With one-shot HSE06 on r²SCAN+rVV10 orbitals and geometries, we obtain for a Pca2_1 HfO2 (100) slab in vacuum (6 cation layers) (polar axis c, 1×2 cell, bare, doped with 2 Dy for Hf and 1 O vacancy per 51 Å² cell, dopants in the outermost cation layer) (remark: not checked against measurements; the doped film is only metastable) a Dy solution energy with bixbyite Dy2O3 as the Dy source and monoclinic HfO2 as the sink of 0.150 eV per Dy.